First-principles data

Ge channel with an a-Mg0.8Ba0.2O dielectric
functional: r²SCAN
remark: a learned potential made the glass; this method failed its lab check
insulator density: 3.654 g/cm³
insulator's optical permittivity: 3.071

amorphous Hf2Y2O7 on 4H-SiC
functional: r²SCAN
remark: a learned potential made the glass
insulator density: 7.044 g/cm³
insulator's optical permittivity: 3.930

InGaSb2 channel with an a-Sc0.6Mg0.4O1.3 dielectric
functional: r²SCAN
remark: a learned potential made the glass; this method failed its lab check
insulator density: 3.403 g/cm³
insulator's optical permittivity: 3.700

monolayer MoS2 channel with an a-Be0.7Y0.3O1.15 dielectric
functional: r²SCAN
remark: a learned potential made the glass; this method failed its lab check
insulator density: 3.701 g/cm³
insulator's optical permittivity: 3.163

monolayer WSe2 channel with an a-Ga0.9Y0.1O1.5 dielectric
functional: r²SCAN
remark: a learned potential made the glass; this method failed its lab check
insulator density: 4.998 g/cm³
insulator's optical permittivity: 3.418

4H-SiC channel with an a-Hf0.7Nd0.3O1.35N0.34 dielectric
functional: r²SCAN
remark: a learned potential made the glass
insulator density: 8.459 g/cm³
insulator's optical permittivity: 4.616

4H-SiC channel with an a-Ge0.5Ta0.5O1.37N0.59 dielectric
functional: r²SCAN
remark: a learned potential made the glass
insulator density: 5.952 g/cm³
insulator's optical permittivity: 4.068

amorphous Mg0.8Al0.2O0.67N0.29 on GaN
functional: r²SCAN
remark: a learned potential made the glass
insulator density: 2.848 g/cm³
insulator's optical permittivity: 3.447